Computed values

rev-vdW-DF2 predicts that RhCp adsorbed on Si-terminated MnP-type RhSi(011) (axes b < a < c) has a minimum bond length from adsorbed-species rhodium to surface silicon of 2.33 Å, a shortest Rh-Rh bond length at the adsorbate/surface interface of 2.77 Å, a longest intra-adsorbate Rh-C bond length of 2.25 Å and a maximum C–C bond distance in the adsorbate of 1.44 Å.